{"formula": "Al4Ca", "sg": "I4/mmm", "case": "r2SCAN structure", "xc": "HSE06 + Boltzmann transport with a constant mean free path", "remark": "not checked against measurements", "three-axis average of the transverse orbital MR at a field-mean free path product of 100 T nm [%]": 3.9, "three-axis average of the transverse orbital MR at a field-mean free path product of 1000 T nm [%]": 83, "relative resistivity change from orbital motion in a longitudinal magnetic field, averaged over three axes at Bℓ = 100 T nm [%]": 2.1, "relative resistivity change from orbital motion in a longitudinal magnetic field, averaged over three axes at Bℓ = 1000 T nm [%]": 27}
{"formula": "beta-Ga2O3", "sg": "C2/m", "case": "interstitial N, charge -1, at a 3-fold site of O, Cs symmetry", "xc": "RPBE at r2SCAN's lattice", "N–O bond length at the defect [Å]": 1.427}
{"formula": "amorphous In-Ga-Zn-O (In:Ga:Zn = 1:3:2)", "case": "O atom (neighbours Ga at 1.87 Å (which has 4 O), Zn at 1.90 Å (4 O), Zn at 1.96 Å (4 O), Zn at 1.98 Å (4 O)), quenched sample no. 1, free of defects, convolved with a 1 eV broadening function, energies calibrated on the observed peak of ZnO", "xc": "r2SCAN with a full core hole", "remark": "not checked against measurements; a learned potential made the glass", "cross section at the 1st of 3 maxima in the O K-edge NEXAFS spectrum [Mb]": 1.20, "O K-edge XAS intensity at the top of peak 2 of 3 (as a cross section) [Mb]": 0.69, "σ_peak (O K-edge XAS, peak 3 of 3) [Mb]": 0.54}
{"formula": "clean Ru(0001)", "case": "TiCl4 adsorbed on a full inhibitor layer of acetic acid (bound by AcOH → C2H3O2* + ½ H2; 7.6 per nm²), less one molecule per cell,, 1.57 nm² periodic slab, gas held at 10 Pa", "xc": "transition-state theory on r2SCAN+rVV10", "remark": "not checked against measurements; with estimated vibrations", "log10 of the fractional coverage of physisorbed or chemisorbed intact molecules in equilibrium with the gas at 250 °C, not counting reactions": -6.5}
{"formula": "breaking of the silicon-silicon bond in Si(OH)3-SiH3 (a molecular model of silicon) by the HF2⁻ ion in water", "case": "associative attack at 1 molar etchant, with 3 more water molecules included explicitly", "xc": "r2SCAN-D4/SMD//B3LYP-D4", "remark": "this method missed its lab check; the change with temperature is unreliable", "log10 of the reaction rate per bond in 1/s from the Eyring equation at 80 °C with 1 M etchant": 4.5}
{"formula": "unsupported (11-20) slab of corundum-type α-Al2O3 (space group R-3c) containing 6 cation layers", "case": "reference cell for hkl: 4.8 × 4.8 × 13.0 Å, adsorbate loading per face: 4 HF per 36 Å²", "xc": "r2SCAN+rVV10", "remark": "not checked against measurements; some molecules are loosely bound and turn easily; sensitive to the arrangement of H", "absolute difference in E_vac between the top and bottom surfaces [eV]": 0.01, "ionization energy shift with respect to the bare film (referenced to the bulk band edge, average of both faces) [eV]": -0.78}
{"formula": "Si2N2O", "sg": "Cmc21", "case": "Zn on Si's site, charge -1, spin 1/2, about C1 symmetry, nucleus: N with 3 Si at 1.72 to 1.73 Å, 2.72 Å from the atom with the most spin", "xc": "r2SCAN on HSE06 geometries", "remark": "in a test radical the isotropic part was over 25% off the all-electron value", "¹⁴N isotropic hyperfine coupling constant [MHz]": 4.21, "dipolar hyperfine coupling T of ¹⁴N (A∥ = A_iso + 2T) [MHz]": 3.60}
{"formula": "fluorinated m-ZrO2(001), 7.5 bridging F nm⁻², after an uptake of 1.9 HF nm⁻²", "case": "1.07 nm^2 surface supercell", "xc": "HSE06//r2SCAN+rVV10", "vacuum-referenced VBM of the slab's upper half [eV]": -9.31, "lowest unoccupied state in the upper half of the slab, referenced to the vacuum level [eV]": -3.69}
{"formula": "diamond cubic silicon", "sg": "Fd-3m", "case": "substitutional Pt next to an interstitial F atom (Pt_Si–F_i), spin-1/2 center with charge 0, near-Cs symmetry", "xc": "DFT-HSE06", "remark": "sensitive to the k-mesh", "spin population summed over all F atoms [electrons]": 0.00, "spin population summed over all Pt atoms [electrons]": 0.20, "spin population summed over all Si atoms [electrons]": 0.79}
{"formula": "Ag in place of one Cu atom 4.1 Å below the Cu(111) surface", "xc": "BEEF-vdW on rescaled rev-vdW-DF2 geometries", "remark": "the same calculation in rev-vdW-DF2 missed its lab check on pure metals", "ΔE_sub (Ag from Ag(s), Cu to Cu(s)) [eV]": 0.47}
{"formula": "TiI4* + AlCl3* ⟶ AlCl3I* + TiI3* step at the Al-terminated γ-TiAl (110) slab", "xc": "RPBE//rev-vdW-DF2", "remark": "this method puts whole depositions too far uphill; may include the slab's own magnetism; an adsorbed state has a lower form, perhaps behind a barrier", "surface reaction energy ΔE, each adsorbate in its own cell [eV]": -0.58}
{"formula": "C54 TiSi2", "sg": "Fddd", "case": "Ge migration by the vacancy mechanism, path: the lowest for long-range travel along one line, on Si's site, paired with a vacancy of Si", "xc": "DFT-r2SCAN", "remark": "a rival form or path lies close; not checked against measurements", "migration volume ΔVm = ∂Em/∂P [Å^3]": 1.5, "slope of migration energy vs. tensile biaxial strain in the (001) plane [meV/%]": -7, "strain sensitivity of the diffusion (migration) barrier, ∂Em/∂ε, uniaxial stress along [100], tension positive [meV/%]": -27}